Simulation summary

WTiSe₂Te₂ (#187), P_Se center, doped with 12.5% phosphorus
functional: rev-vdW-DF2
average DOS within approximately ±0.4 eV of the Fermi level: 0.638 states/eV per atom

CoPt2NiSi2 (R3m), Zn substituting for Si (next to 1 Co, 3 Ni and 3 Pt), 25% Zn
functional: DFT (LDA)
average DOS within approximately ±0.4 eV of the Fermi level: 0.733 states/eV per atom
spin polarization near E_F: -8.29 %
total magnetic moment per cell: 0.301 Bohr magnetons
max. atomic spin moment m_s: 0.243 Bohr magnetons

WRu (#187)
functional: RPBE
average DOS within approximately ±0.4 eV of the Fermi level: 0.859 states/eV per atom

PtPd3Ge2Si2 (Pm)
functional: DFT-PBEsol
average DOS within approximately ±0.4 eV of the Fermi level: 0.269 states/eV per atom

Al₃Ni₂ (#166), Cu_Ni center, doped with 12.5% copper
functional: DFT-PBEsol
average DOS within approximately ±0.4 eV of the Fermi level: 0.612 states/eV per atom

TaNbC₂ (#166), neutral Ta_Nb center, 28 atoms per supercell
functional: DFT-PBE
average DOS within approximately ±0.4 eV of the Fermi level: 0.337 states/eV per atom

PbGe₃ (#186)
functional: DFT-PBEsol
remark: doubtful
average DOS within approximately ±0.4 eV of the Fermi level: 0.182 states/eV per atom

omega-phase zirconium, Ti_Zr center (11-fold site), doped with 11.1% titanium
functional: DFT (LDA)
average DOS within approximately ±0.4 eV of the Fermi level: 1.081 states/eV per atom